Computed values

SiO<sub>2</sub> on Si<sub>0.75</sub>Ge<sub>0.25</sub>(001) biaxially strained to the Si lattice constant, Ge vacancy (charge -2; 7.7 Å into the Si0.75Ge0.25 from the interface; nearest its centre are Si at 1.2 Å, Ge at 2.1 Å and Si at 2.1 Å) in a stack; PBEsol on HSE06 geometries (remark: atoms' shifts narrowly missed their lab check; one small model of the interface; the alloy is an ordered stand-in); defect-induced Si 2p core-level binding energy shift (initial-state approximation, mean of 3 atoms at 3.9 Å from the defect centre, higher-valued of 2 groups there) -0.60 eV; defect-induced initial-state ΔE<sub>B</sub>(Si 2p) for one atom at a distance of 4.4 Å from the defect center -0.49 eV
a-SiO<sub>2</sub> on a-InGaZnO<sub>4</sub>, interstitial O (charge 0; 1.7 Å into the amorphous InGaZnO4 from the interface; nearest its centre are O at 0.0 Å, O at 1.4 Å and Ga at 1.9 Å) in a stack; PBEsol on HSE06 geometries (remark: atoms' shifts narrowly missed their lab check; one small model of the interface); change in Si 2p binding energy on introducing the defect (initial-state model, 2-atom average at 3.8 Å from the defect centre) -0.03 eV; defect-induced initial-state ΔE<sub>B</sub>(O 1s) for one atom at a distance of 3.8 Å from the defect center -0.02 eV
SiO<sub>2</sub> layer on the (001) surface of silicon, regular Si-Si bond with added F (charge -1; 0.3 Å into the amorphous SiO2 from the interface; nearest its centre are Si at 1.3 Å, Si at 1.7 Å and F at 1.9 Å) in a stack; PBEsol on HSE06 geometries (remark: atoms' shifts narrowly missed their lab check; one small model of the interface; the passivant doesn't stay bonded at the defect); defect-induced initial-state ΔE<sub>B</sub>(Si 2p) for one atom at a distance of 1.3 Å from the defect center -0.42 eV; defect-induced initial-state ΔE<sub>B</sub>(Si 2p) for one atom at a distance of 1.7 Å from the defect center -0.36 eV; defect-induced initial-state ΔE<sub>B</sub>(O 1s) for one atom at a distance of 2.0 Å from the defect center -0.63 eV; defect-induced initial-state ΔE<sub>B</sub>(O 1s) for one atom at a distance of 2.2 Å from the defect center -0.46 eV; defect-induced initial-state ΔE<sub>B</sub>(Si 2p) for one atom at a distance of 2.6 Å from the defect center -0.57 eV; change in O 1s binding energy on introducing the defect (initial-state model, single atom, lower in value of 2 kinds of site 2.8 Å from the defect centre) -0.46 eV
Si<sub>3</sub>N<sub>4</sub> on polar GaN surfaces, Si dangling bond (backed by three N) (charge 0; spin moment 1 μB; 1.0 Å into the amorphous Si3N4 from the interface at the N face (000-1) of GaN; nearest its centre are Si at 0.0 Å, N at 1.8 Å and N at 1.8 Å) in a stack; PBEsol on HSE06 geometries (remark: atoms' shifts narrowly missed their lab check; one small model of the interface); defect-induced initial-state ΔE<sub>B</sub>(Si 2p) for one atom at a distance of 0.0 Å from the defect center 0.15 eV; change in N 1s binding energy on introducing the defect (initial-state model, 3-atom average at 1.8 Å from the defect centre) 0.07 eV; defect-induced initial-state ΔE<sub>B</sub>(Si 2p) for one atom at a distance of 2.7 Å from the defect center 0.03 eV; defect-induced initial-state ΔE<sub>B</sub>(N 1s) for one atom at a distance of 2.7 Å from the defect center 0.09 eV; defect-induced initial-state ΔE<sub>B</sub>(Si 2p) for one atom at a distance of 2.9 Å from the defect center 0.02 eV; defect-induced initial-state ΔE<sub>B</sub>(Ga 2p) for one atom at a distance of 3.0 Å from the defect center 0.02 eV
HfO<sub>2</sub>/SiO<sub>2</sub> gate stack on Si<sub>0.75</sub>Ge<sub>0.25</sub>(001) biaxially strained to Si, C on Si's site with added H (charge 0; spin moment 1 μB; 3.1 Å into the Si0.75Ge0.25 from the Si0.75Ge0.25/SiO2 interface at the channel's upper face; nearest its centre are C at 0.6 Å, H at 0.6 Å and Si at 2.1 Å) in a stack; PBEsol on HSE06 geometries (remark: atoms' shifts narrowly missed their lab check; one small model of the interface; the alloy is an ordered stand-in); change in Si 2p binding energy on introducing the defect (initial-state model, 3-atom average at 2.1 Å from the defect centre) 0.44 eV; defect-induced initial-state ΔE<sub>B</sub>(Si 2p) for one atom at a distance of 2.8 Å from the defect center -0.18 eV; defect-induced initial-state ΔE<sub>B</sub>(Ge 2p) for one atom at a distance of 3.6 Å from the defect center 0.03 eV; change in Si 2p binding energy on introducing the defect (initial-state model, 2-atom average at 3.7 Å from the defect centre) 0.11 eV; defect-induced initial-state ΔE<sub>B</sub>(Ge 2p) for one atom at a distance of 3.7 Å from the defect center 0.01 eV; defect-induced initial-state ΔE<sub>B</sub>(Ge 2p) for one atom at a distance of 3.8 Å from the defect center 0.02 eV